Computed values

compound	symmetry	case	method	remark	result	observed
ordered KTa0.5Nb0.5O3	Amm2, orthorhombic	neutral Va_{O} (site 4 of 5), 30-atom cell, μ_i = μ_i(pure element)	PBEsol	-	formation energy 5.44 eV	-
nickel trialuminide (NiAl3)	C2/m, monoclinic	(010) surface plane, thickness t = 4.2 Å	EAM (force field)	-	surface energy σ 1.43 J/m²	-
rock-salt thallium bromide	-	(001) surface plane, thickness t = 16.9 Å	optB88-vdW	-	surface energy σ 0.20 J/m²	-
defect chalcopyrite HgIn2Te4	-	neutral H_{i}, 35-atom cell, μ_i = μ_i(pure element)	PBEsol	-	formation energy 1.27 eV	-
CsCl-type AlFe	-	(110) surface plane, thickness t = 6.0 Å	LDA	doubtful: it includes the strain energy of another functional's geometry	surface energy σ 2.62 J/m²	-
carbon dioxide (CO2)	P3121, trigonal	B_{C}, 1-in-9 replacement	SevenNet-l3i5 (machine-learned potential)	-	substitution energy -4.09 eV	-
ordered Mg0.5Zn0.5O	P4/mmm, tetragonal	(110) surface plane, thickness t = 4.2 Å	LDA	doubtful: it includes the strain energy of another functional's geometry	surface energy σ 1.07 J/m²	-
ordered W0.5Mo0.5Te2	P-3m1, trigonal	P_{Te} (site 2 of 4), 12.5% P doping	rVV10	-	lattice parameter along the a axis 3.575 Å; cell length c 27.85 Å; mean dopant-site bond length (CN = 3) 2.445 Å; volume change per atom -3.493 %	-
ordered Sn0.5Ge0.5Te	Cm, monoclinic	(010) surface plane, thickness t = 6.4 Å	HSE06@PBE	-	calculated minimum direct energy gap 0.769 eV	-
ordered In0.2Al0.8Sb	R3m, rhombohedral	(11-20) surface plane, thickness t = 6.6 Å	PBEsol	-	surface energy σ 0.60 J/m²	-
N4OSTi4	Cm, monoclinic	C_{N} (site 1 of 2), 1-in-12 replacement	HSE06+D3(BJ)	doubtful	calculated largest energy gap near the Fermi level 1.593 eV	-
HfP	Fm-3m	(001) surface, 10.5 Å film	PBE	-	surface energy σ 0.78 J/m²	-
AuNa2	I4/mcm, tetragonal	(101) surface plane, thickness t = 11.0 Å	LDA	-	D(E) averaged from about 0.2 eV below to about 0.2 eV above E_F 0.309 states/eV per atom	-
FeB-type manganese monoboride	Pnma, orthorhombic	(001) surface plane, thickness t = 4.1 Å	MACE-MPA-0 (machine-learned potential)	-	surface energy σ 2.95 J/m²	-
SnSiC2	P63mc	neutral Si vacancy, 32-atom cell, from the pure elements	PBE+rVV10L	doubtful: it includes the strain energy of another functional's geometry	formation energy 5.53 eV	-
ordered Cs0.25K0.75	P4/mmm, tetragonal	-	PBEsol	-	average volume per atom 78.4 Å^3/atom	-
wurtzite zinc oxide	-	N_{O}, 5.56% N doping	PBEsol	-	lattice parameter along the a axis 3.224 Å; cell length c 5.235 Å; mean dopant-site bond length (CN = 4) 1.926 Å; volume change per atom -0.091 %	-
Ge2TaTi	Amm2, orthorhombic	-	PBE	-	polycrystalline transverse sound velocity 2.160 km/s; θ_D^el 283.4 K	-
AlCoInNi	I4/mmm, tetragonal	-	PET-OMat-S (machine-learned potential)	-	average volume per atom 13.7 Å^3/atom	-
Ag2CaP2	I4/mmm, tetragonal	neutral Ca_{Ag}, 25-atom cell, μ_i = μ_i(pure element)	PET-MAD-S 1.6 (machine-learned potential)	-	formation energy -1.12 eV	-
zinc-blende magnesium oxide	-	(110) surface plane, thickness t = 4.9 Å	HSE06@PBE	-	calculated minimum direct energy gap 4.351 eV	bulk MgO (rocksalt, Fm-3m): band gap 7.5 eV (approximate value)
Ge4Ni7PdSi4	Pm, monoclinic	neutral Va_{Ni} (site 1 of 5), supercell of 32 atoms	r2SCAN	-	D(E) averaged from about 0.4 eV below to about 0.4 eV above E_F 0.296 states/eV per atom	-
GaAlPSb	-	(11-20) film, about 8 Å thick (on the ordered crystal's own axes), with Bi for the outermost Sb	HSE06@PBE	-	electron affinity 3.47 eV	-
AlNZr2	P63/mmc, hexagonal	Sn_{Al}, 1-in-8 replacement	LDA	doubtful: it includes the strain energy of another functional's geometry	substitution energy -0.45 eV	-
Co3Ni3Pt2	Pmmm, orthorhombic	-	MACE-MPA-0 (machine-learned potential)	-	enthalpy of formation -0.06 eV atom⁻¹	-
ordered Si0.125Ge0.875	P3m1, trigonal	neutral Si_{Ge} (site 7 of 7), Ge-rich environment, 32 atoms per supercell	r2SCAN	-	formation energy -0.15 eV	-
ordered W0.5Mo0.5STe	Cm, monoclinic	freestanding sheet, 2-layer	r²SCAN+D3(BJ)	-	calculated VBM–CBM gap 1.25 eV	-
SrPd2Ge2	I4/mmm	(100) surface, 8.7 Å film	r2SCAN	-	work function 3.84 eV	-
O4TiW	Imm2, orthorhombic	(100) surface plane, thickness t = 4.0 Å	PBEsol	-	calculated VBM–CBM gap 0.41 eV	-
ordered In0.25Ga0.25Al0.5N	P-42m, tetragonal	neutral N_{Al}, 32-atom cell, μ_i = μ_i(pure element)	PET-OMat-S+D3(BJ) (machine-learned potential)	-	formation energy 8.64 eV	-
ordered Cd0.5Zn0.5Te	R3m, rhombohedral	(11-20) surface plane, thickness t = 9.0 Å	PBE0@PBE	-	IP 6.13 eV	-
MnO	R-3m	N substituting for O, 1 in 14	PBEsol	-	calculated largest energy gap near the Fermi level 0.816 eV; calculated gap between the highest occupied and lowest unoccupied levels 0.000 eV	undoped MnO (manganosite, Fm-3m): band gap 3.6 eV